Am(BF4)2 (space group C2/m) | DFT-r2SCAN | average electron effective mass 0.72 m0
Ge2 La6 S14 V1 (space group P3) | DFT-r2SCAN | average electron effective mass 1.20 m0